Calculated properties

[r2SCAN+rVV10] amorphous SiO2 with 4.1 OH per nm², band of the bend of OH bonded to Si (mixed with the Si-O stretch of OH bonded to Si; the lower in wavenumber of 2 such; one mode per cell) at the reacting site before the step O-SiHCl2* + H2O → O-SiHCl(OH)* + HCl (earlier: SiHCl3 binds at O-H and loses Cl as HCl), 1.5 nm² cell (remark: such values missed their lab check in r2SCAN+rVV10; one small patch, and a learned potential made the glass): ω_harm = 992 cm-1